First-principles data

| Formula | Functional | Remark | Result |
|---|---|---|---|
| interface of Al0.4375Ga0.5625As0.4375P0.5625 with GaAs0.0625P0.625Sb0.3125, strained to GaAs (001) | HSE06 + spin-orbit coupling | - | electron barrier from the first layer into the second 0.225 eV; hole barrier from the first layer into the second -0.544 eV; computed first layer's gap 1.841 eV; computed second layer's gap 1.522 eV |
| La3In contact on ZnTe (110) | r2SCAN with HSE06 band edges | this method failed its lab check | electron barrier 0.73 eV; hole barrier 1.23 eV |
| GaZr deposited on a-ZrO2 | r2SCAN with HSE06 band edges | a learned potential made the glass; doubtful | hole barrier 4.062 eV |
| interface of InAlP (In fraction 0.9375) with InGaAs (In fraction 0.5), strained to InP (001) | HSE06 + spin-orbit coupling | - | electron barrier from the first layer into the second -0.379 eV; hole barrier from the first layer into the second -0.452 eV; computed first layer's gap 1.483 eV; computed second layer's gap 0.652 eV |
| 1L-PtSe2/Cu (111) interface | r2SCAN+rVV10 | - | unrelaxed work of separation 1.212 J/m²; spacing 2.31 Å; work function of the contact 5.073 eV; change of vacuum level on adding the sheet -0.211 eV |
| LuSi contact on Si (111), with interfacial Er | DFT-r2SCAN | - | interface energy 0.34 J/m² |
| P63/mmc NiAs(10-11) on Immm Rb2PtS2(011) | r2SCAN+rVV10 | this method failed a lab check: work of separation | work of separation 0.83 J/m² |
| Ca (111) bonded to LaScO3 (001) | r2SCAN+rVV10 | this method failed a lab check: a work of adhesion's change between two substrates | work of separation 1.31 J/m²; work of adhesion (at most twice the metal's surface energy) 1.12 J/m²; contact angle 0 degrees |